{"formula": "Ag4Cu(110) surface", "sg": "P4/mmm", "case": "8.1 Å film", "xc": "r²SCAN+D3(BJ)", "surface formation energy [J m⁻²]": 1.5}